Calculated properties

- SrMg2Ag4 (space group I4/mmm), +2% uniaxial strain along [110]: PET-OMat-S (machine-learned potential) elastic strain energy 1.562 meV atom⁻¹, uniaxial stress σ (positive in tension) 1.143 GPa
- tetragonal ordered Ba1.5Ca0.5Ag2SeTeF2 (space group I4mm), +2.4% equibiaxial strain in (001): PBEsol elastic strain energy 4.103 meV atom⁻¹, mean in-plane stress σ_∥ (positive = tensile) 1.195 GPa
- hexagonal Na3Sc3Ga2N6 (space group P-6), +1.6% biaxial strain parallel to (0001), zero out-of-plane strain: SevenNet-l3i5 (machine-learned potential) elastic strain energy 3.220 meV atom⁻¹, mean in-plane stress σ_∥ (positive = tensile) 2.266 GPa
- monoclinic TiZr2S5Se (space group Cm), -1.5% equibiaxial strain in (001): PET-OMAD-S+D3(BJ) (machine-learned potential) elastic strain energy 2.714 meV atom⁻¹, mean in-plane stress σ_∥ (positive = tensile) -1.538 GPa
- D022 vanadium trialuminide, +2% equibiaxial strain in (110): MACE-MPA-0 (machine-learned potential) elastic strain energy 11.07 meV atom⁻¹, mean in-plane stress σ_∥ (positive = tensile) 5.997 GPa
- double perovskite LiLa2RuO6, +2.4% equibiaxial strain in (001): SevenNet-l3i5 (machine-learned potential) elastic strain energy 6.393 meV atom⁻¹, mean in-plane stress σ_∥ (positive = tensile) 3.287 GPa
- PtNiCu2Al6 (space group P3m1), -0.5% biaxial strain in the (0001) plane: EAM (force field) elastic strain energy 0.364 meV atom⁻¹, mean in-plane stress σ_∥ (positive = tensile) -0.718 GPa
- β-mercury sulfide (space group F-43m), +1.5% biaxial strain parallel to (001), zero out-of-plane strain: HSE06 (remark: doubtful: the k-mesh, or the interpolation on it, may be too coarse) elastic strain energy 5.022 meV atom⁻¹, mean in-plane stress σ_∥ (positive = tensile) 1.866 GPa
- rhombohedral Cu4Al (space group R-3m), +1.8% [0001]/[11-20] shear strain: EAM (force field) elastic strain energy 0.622 meV atom⁻¹, shear stress σ_s 0.894 GPa
- tetragonal BaBiSe2F (space group P4/nmm), +1.5% axial strain along [110] at fixed cross-section: r²SCAN elastic strain energy 1.639 meV atom⁻¹, uniaxial stress σ (positive in tension) 1.449 GPa
- tetragonal ZnRhSi2 (space group P4/nmm), uniaxial strain ε = +3% along [010]: PET-OMAD-S (machine-learned potential) elastic strain energy 0.387 meV atom⁻¹, uniaxial stress σ (positive in tension) 0.435 GPa
- trigonal Ge3Si2C (space group P3m1), +2% equibiaxial strain in (10-10): PET-OMAD-S (machine-learned potential) elastic strain energy 8.513 meV atom⁻¹, mean in-plane stress σ_∥ (positive = tensile) 3.691 GPa
- orthorhombic TiAlO3 (space group Pnma), +3% equibiaxial strain in (001): PET-OMat-S (machine-learned potential) elastic strain energy 18.63 meV atom⁻¹, mean in-plane stress σ_∥ (positive = tensile) 9.977 GPa
- Ta2V3W (space group R-3m), +1% biaxial strain in the (11-20) plane: PET-OMAD-S (machine-learned potential) elastic strain energy 2.415 meV atom⁻¹, mean in-plane stress σ_∥ (positive = tensile) 2.504 GPa
- ZrSnSSe3, 2D form, -1% in-plane uniaxial strain perpendicular to the shortest lattice vector: LDA elastic strain energy 0.758 meV atom⁻¹, uniaxial membrane stress (negative in compression) -0.566 N/m
- tetragonal Fe5Pt2PdNi2 (space group P4/mmm), +1.2% equibiaxial strain in (100): MACE-MPA-0 (machine-learned potential) elastic strain energy 4.403 meV atom⁻¹, mean in-plane stress σ_∥ (positive = tensile) 4.434 GPa
- tetragonal Tl2SeCl4Br2 (space group I4/mmm), -1.5% equibiaxial strain in (001): PET-OMat-S (machine-learned potential) elastic strain energy 0.923 meV atom⁻¹, mean in-plane stress σ_∥ (positive = tensile) -0.335 GPa
- monoclinic aluminum niobate (space group C2/m), uniaxial strain ε = +1.6% along [010]: r²SCAN elastic strain energy 2.516 meV atom⁻¹, uniaxial stress σ (positive in tension) 4.480 GPa
- AuRhSe2 (space group P63/mmc), +6.75% shear strain between [0001] and [11-20]: LDA elastic strain energy 3.738 meV atom⁻¹, shear stress σ_s 0.850 GPa
- orthorhombic ordered Cd0.75Mg0.25S0.5Se0.5 (space group Cmmm), uniaxial strain ε = -0.5% along [010]: SOGGA11 elastic strain energy 0.323 meV atom⁻¹, uniaxial stress σ (positive in tension) -0.662 GPa
- rhombohedral Cs4RbCuSb2 (space group R-3m), +2% axial strain along [1-100] at fixed cross-section: r²SCAN elastic strain energy 1.168 meV atom⁻¹, uniaxial stress σ (positive in tension) 0.452 GPa
- orthorhombic PtNi (space group Pmmn), +2% axial strain along [001] at fixed cross-section: EAM (force field) elastic strain energy 4.072 meV atom⁻¹, uniaxial stress σ (positive in tension) 5.093 GPa
- tetragonal CrFe2Ni5 (space group I4/mmm), -3% biaxial strain parallel to (001), zero out-of-plane strain: SevenNet-0 (machine-learned potential) elastic strain energy 19.50 meV atom⁻¹, mean in-plane stress σ_∥ (positive = tensile) -9.873 GPa
- tetragonal Sr4Sn3O10 (space group I4/mmm), +2.4% biaxial strain parallel to (100), zero out-of-plane strain: PBEsol (remark: doubtful: two programs disagree under PBEsol) elastic strain energy 15.36 meV atom⁻¹